DFT results

According to r²SCAN+rVV10, one vanadium atom on an unsupported, defect-free monolayer of 1T-TiS₂ (at the transition state for passing through) has a sheet distortion energy (E_dist) of 4.52 eV.
At the rev-vdW-DF2 level, one hafnium atom on an unsupported 1H-TaS₂ monolayer with a pair of sulfur vacancies stacked directly above one another in the two faces (at the transition state for passing through) shows a sheet distortion energy (E_dist) of 3.18 eV.
At the r²SCAN+rVV10 level, single Na adatom on a free-standing pristine GaSe monolayer (at the transition state for passing through) shows a sheet distortion energy (E_dist) of 3.18 eV.
According to r²SCAN+rVV10, single Zr adatom on a free-standing h-BN monolayer containing a divacancy (at the transition state for passing through) (remark: an electronic state is unsure) has a sheet distortion energy (E_dist) of 1.62 eV.
According to r²SCAN+rVV10, single In atom on freestanding monolayer 1H-MoS₂ with one Mo and three adjacent S atoms removed from the upper face (at the transition state for passing through) has a sheet distortion energy (E_dist) of 2.04 eV.
At the r²SCAN+rVV10 level, one potassium atom on an unsupported 1T-phase PtS₂ monolayer with one sulfur vacancy on the upper side (at the transition state for passing through) shows a sheet distortion energy (E_dist) of 4.80 eV.
At the r²SCAN+rVV10 level, one Ni atom on free-standing pristine monolayer 1H-MoS₂, at 4% biaxial tension (at the transition state for passing through) shows a sheet distortion energy (E_dist) of 2.36 eV.
At the rev-vdW-DF2 level, one V atom on a perfect, vacancy-free 1H-TaS₂ ML sheet (freestanding) (at the transition state for passing through) shows a sheet distortion energy (E_dist) of 4.89 eV.